We ran DFT-r2SCAN on Cr14WV [Cmmm] and found that its states at the Fermi level per eV per atom of its element (V 3d) is 0.49, its states at the Fermi level per eV per atom of its element (W 5d) is 0.25 and its states at the Fermi level per eV per atom of its element (Cr 3d) is 0.11.

We ran DFT-r2SCAN on Pt2ZrMgSr [I-4m2] and found that its states at the Fermi level per eV per atom of its element (Sr 4d) is 0.55, its states at the Fermi level per eV per atom of its element (Zr 4d) is 1.42 and its states at the Fermi level per eV per atom of its element (Pt 5d) is 0.20.

We ran DFT-r2SCAN on Pd5Sb2Te2 [C2/m] and found that its states at the Fermi level per eV per atom of its element (Pd 4d) is 0.28, its states at the Fermi level per eV per atom of its element (Sb 5s) is 0.057, its states at the Fermi level per eV per atom of its element (Sb 5p) is 0.47, its states at the Fermi level per eV per atom of its element (Te 5s) is 0.034 and its states at the Fermi level per eV per atom of its element (Te 5p) is 0.46.

We ran DFT-r2SCAN on Fe5MoHf6 [Cmmm] and found that its states at the Fermi level per eV per atom of its element (Hf 5d) is 0.26, its states at the Fermi level per eV per atom of its element (Mo 4d) is 0.83 and its states at the Fermi level per eV per atom of its element (Fe 3d) is 0.74.

We ran DFT-r2SCAN on SnInZr6 [P-6m2] and found that its states at the Fermi level per eV per atom of its element (Zr 4d) is 0.59, its states at the Fermi level per eV per atom of its element (In 5s) is 0.017, its states at the Fermi level per eV per atom of its element (In 5p) is 0.27, its states at the Fermi level per eV per atom of its element (Sn 5s) is 0.022 and its states at the Fermi level per eV per atom of its element (Sn 5p) is 0.23.

We ran r2SCAN+U+rVV10 on Rb3Cu2Br2Cl5 [I4/mmm] and found that its states at the Fermi level per eV per atom of its element (Cu 3d) is 0.37, its states at the Fermi level per eV per atom of its element (Br 4p) is 0.088 and its states at the Fermi level per eV per atom of its element (Cl 3p) is 0.16.

We ran DFT-r2SCAN on Ni4HfAs2 [P42/mnm] and found that its states at the Fermi level per eV per atom of its element (Hf 5d) is 0.97, its states at the Fermi level per eV per atom of its element (Ni 3d) is 1.00, its states at the Fermi level per eV per atom of its element (As 4s) is 0.035 and its states at the Fermi level per eV per atom of its element (As 4p) is 0.33.

When Ta3MnCa3N8 [R-3m] is calculated with DFT-r2SCAN, the states at the Fermi level per eV per atom of its element (Ca 3d) is 0.14, the states at the Fermi level per eV per atom of its element (Mn 3d) is 0.34, the states at the Fermi level per eV per atom of its element (Ta 5d) is 0.38 and the states at the Fermi level per eV per atom of its element (N 2p) is 0.066.

We ran DFT-r2SCAN on CuYLa [I4mm] and found that its states at the Fermi level per eV per atom of its element (La 5d) is 1.46, its states at the Fermi level per eV per atom of its element (La 4f) is 0.11, its states at the Fermi level per eV per atom of its element (Y 4d) is 0.99 and its states at the Fermi level per eV per atom of its element (Cu 3d) is 0.17.

When Pd5FeP [P4/mmm] is calculated with DFT-r2SCAN, the states at the Fermi level per eV per atom of its element (Fe 3d) is 0.72, the states at the Fermi level per eV per atom of its element (Pd 4d) is 0.12 and the states at the Fermi level per eV per atom of its element (P 3p) is 0.19.

When Sn2AgGeAs4 [I-42m] is calculated with r2SCAN+rVV10, the states at the Fermi level per eV per atom of its element (Ag 4d) is 0.035, the states at the Fermi level per eV per atom of its element (Sn 5s) is 0.17, the states at the Fermi level per eV per atom of its element (Sn 5p) is 0.19, the states at the Fermi level per eV per atom of its element (Ge 4s) is 0.11, the states at the Fermi level per eV per atom of its element (Ge 4p) is 0.073 and the states at the Fermi level per eV per atom of its element (As 4s) is 0.052.

When Zn6Mg6Y [Immm] is calculated with DFT-r2SCAN, the states at the Fermi level per eV per atom of its element (Y 4d) is 0.72 and the states at the Fermi level per eV per atom of its element (Zn 3d) is 0.005.